Calculated properties

## CoAuSn2 (space group No. 164)
MACE-MPA-0 (machine-learned potential) results
bulk modulus: 98 GPa